DFT results

Crystal  Symmetry  Case  Functional  Result
TiFeN  P4/nmm  UUDD spin arrangement  AM05  mean density of states in a window of roughly ±0.4 eV centred on EF 0.760 states/eV per atom; max. atomic spin moment ms 1.765 Bohr magnetons; energy difference E − E(ferromagnetic start) 122.1 meV per Fe atom
CoGa2O6  Pnnm  spins alternating (001) planes  DFT (PBEsol)  mean density of states in a window of roughly ±0.4 eV centred on EF 0.603 states/eV per atom; max. atomic spin moment ms 1.161 Bohr magnetons; energy relative to the ferromagnetically initialized state 78.89 meV per Co atom
Sc8Au6InSn  C2/m  -  DFT (PBEsol)  mean density of states in a window of roughly ±0.4 eV centred on EF 0.877 states/eV per atom
Pd4Ni4Si3Ge  I4mm  -  DFT (PBEsol)  mean density of states in a window of roughly ±0.4 eV centred on EF 0.192 states/eV per atom; Voigt–Reuss–Hill shear modulus 72.28 GPa; Young's modulus E in the Hill approximation 193.8 GPa; C11 327.8 GPa; C12 108.2 GPa; C13 152.0 GPa
Ag12Al5In  P-62m  -  GAM  mean density of states in a window of roughly ±0.4 eV centred on EF 0.282 states/eV per atom
Ba2Nb5O9  P4/mmm  (001) in-plane biaxial strain of +2%  DFT (r2SCAN)  mean density of states in a window of roughly ±0.4 eV centred on EF 0.185 states/eV per atom; strain-induced change in total energy 13.76 meV per atom; average in-plane normal stress (+ tensile, − compressive) 7.894 GPa
SiCoGe  Pnma  -2% uniaxial strain along [010]  DFT (r2SCAN)  mean density of states in a window of roughly ±0.4 eV centred on EF 0.546 states/eV per atom; strain-induced change in total energy 2.907 meV per atom; σ (uniaxial, tension positive) -3.064 GPa
Ti4PtNiAl6  Imm2  -  hybrid DFT (HSE06)  mean density of states in a window of roughly ±0.4 eV centred on EF 0.463 states/eV per atom